Computed values

CaY3Ru [C2/m] by DFT-r2SCAN -> mean Bader basin volume (Ca) 22.6 Å³, mean Bader basin volume (Y) 29.4 Å³, mean Bader basin volume (Ru) 41.1 Å³
Sr$_4$Se$_3$S [No. 13] by r2SCAN+rVV10 -> mean Bader basin volume (Sr) 19.3 Å³, mean Bader basin volume (Se) 40.7 Å³, mean Bader basin volume (S) 37.2 Å³
Ca$_4$Ni$_{13}$C$_4$ [No. 65] by DFT-r2SCAN -> mean Bader basin volume (Ca) 12.1 Å³, mean Bader basin volume (Ni) 13.8 Å³, mean Bader basin volume (C) 10.0 Å³
6R-lead iodide by r2SCAN+rVV10 -> mean Bader basin volume (Pb) 26.7 Å³, mean Bader basin volume (I) 49.9 Å³
Pt2CuAl [P4/mmm] by DFT-r2SCAN -> mean Bader basin volume (Pt) 19.8 Å³, mean Bader basin volume (Cu) 10.3 Å³, mean Bader basin volume (Al) 5.1 Å³
CsGd2CuSe3S [Cmcm] by r2SCAN+rVV10 -> mean Bader basin volume (Cs) 33.5 Å³, mean Bader basin volume (Gd) 17.6 Å³, mean Bader basin volume (Cu) 14.2 Å³, mean Bader basin volume (Se) 34.1 Å³, mean Bader basin volume (S) 27.5 Å³
Sr$_2$ZnAsP [No. 36] by r2SCAN+rVV10 -> mean Bader basin volume (Sr) 19.8 Å³, mean Bader basin volume (Zn) 16.7 Å³, mean Bader basin volume (As) 39.2 Å³, mean Bader basin volume (P) 33.6 Å³
CdZnO$_2$ [No. 156] by DFT-r2SCAN -> mean Bader basin volume (Cd) 16.4 Å³, mean Bader basin volume (Zn) 11.3 Å³, mean Bader basin volume (O) 13.9 Å³
ZrAgZn$_{17}$ [No. 160] by DFT-r2SCAN -> mean Bader basin volume (Zr) 16.6 Å³, mean Bader basin volume (Ag) 20.3 Å³, mean Bader basin volume (Zn) 14.6 Å³
Pd5Zn2In [Pbam] by DFT-r2SCAN -> mean Bader basin volume (Pd) 16.6 Å³, mean Bader basin volume (Zn) 11.7 Å³, mean Bader basin volume (In) 14.6 Å³
MnCoAlB$_2$ [No. 38] by DFT-r2SCAN -> mean Bader basin volume (Mn) 11.0 Å³, mean Bader basin volume (Co) 11.7 Å³, mean Bader basin volume (Al) 6.4 Å³, mean Bader basin volume (B) 8.4 Å³
NaZn$_2$AlSe$_4$ [No. 121] by r2SCAN+rVV10 -> mean Bader basin volume (Na) 9.6 Å³, mean Bader basin volume (Zn) 15.2 Å³, mean Bader basin volume (Al) 6.1 Å³, mean Bader basin volume (Se) 36.8 Å³
HfZrPt [No. 69] by DFT-r2SCAN -> mean Bader basin volume (Hf) 17.9 Å³, mean Bader basin volume (Zr) 17.8 Å³, mean Bader basin volume (Pt) 24.4 Å³
Ag$_2$GaAl$_3$ [No. 11] by DFT-r2SCAN -> mean Bader basin volume (Ag) 23.8 Å³, mean Bader basin volume (Ga) 22.0 Å³, mean Bader basin volume (Al) 12.9 Å³
Ca2Pd2Ag3 [C2/m] by DFT-r2SCAN -> mean Bader basin volume (Ca) 14.1 Å³, mean Bader basin volume (Pd) 25.8 Å³, mean Bader basin volume (Ag) 21.8 Å³
NbWRhIr [I-4m2] by DFT-r2SCAN -> mean Bader basin volume (Nb) 12.2 Å³, mean Bader basin volume (W) 14.6 Å³, mean Bader basin volume (Rh) 15.7 Å³, mean Bader basin volume (Ir) 18.4 Å³
Ba$_5$Ge$_2$N$_6$ [No. 15] by DFT-r2SCAN -> mean Bader basin volume (Ba) 26.4 Å³, mean Bader basin volume (Ge) 10.1 Å³, mean Bader basin volume (N) 18.5 Å³
CsBiSn$_2$Br$_8$ [No. 2] by r2SCAN+rVV10 -> mean Bader basin volume (Cs) 39.3 Å³, mean Bader basin volume (Bi) 22.3 Å³, mean Bader basin volume (Sn) 27.4 Å³, mean Bader basin volume (Br) 38.6 Å³
EuAm3V4O16 [P-4m2] by DFT-r2SCAN -> mean Bader basin volume (Eu) 15.1 Å³, mean Bader basin volume (Am) 16.6 Å³, mean Bader basin volume (V) 7.5 Å³, mean Bader basin volume (O) 15.3 Å³
TiCo$_4$Zn [No. 216] by DFT-r2SCAN -> mean Bader basin volume (Ti) 10.1 Å³, mean Bader basin volume (Co) 12.6 Å³, mean Bader basin volume (Zn) 12.9 Å³
Ti$_4$Ge$_3$Si [No. 11] by DFT-r2SCAN -> mean Bader basin volume (Ti) 11.0 Å³, mean Bader basin volume (Ge) 20.5 Å³, mean Bader basin volume (Si) 19.6 Å³
K$_6$Na$_3$GaP$_4$ [No. 194] by r2SCAN+rVV10 -> mean Bader basin volume (K) 22.2 Å³, mean Bader basin volume (Na) 10.9 Å³, mean Bader basin volume (Ga) 18.9 Å³, mean Bader basin volume (P) 45.6 Å³
SmCo(SeO3)2Cl [P-1, No. 2] by r2SCAN+U -> mean Bader basin volume (Sm) 15.2 Å³, mean Bader basin volume (Co) 10.0 Å³, mean Bader basin volume (Se) 16.5 Å³, mean Bader basin volume (Cl) 27.1 Å³, mean Bader basin volume (O) 14.1 Å³
tin monosulfide [No. 186] by r2SCAN+rVV10 -> mean Bader basin volume (Sn) 25.9 Å³, mean Bader basin volume (S) 28.4 Å³